{"formula": "BiMnS₃", "sg": "C2/m", "case": "+0.75% (010) biaxial strain", "xc": "DFT (LDA)", "remark": "doubtful", "harmonic average of the effective mass of holes over crystal directions [m0]": 0.675}
{"formula": "w-AlN", "case": "uniaxial ε_[0001] = +1.6%, ε_⊥ = 0", "xc": "DFT (LDA)", "harmonic average of the effective mass of holes over crystal directions [m0]": 0.746, "strain energy per atom [meV atom⁻¹]": 2.796, "tension-positive uniaxial stress [GPa]": 5.928}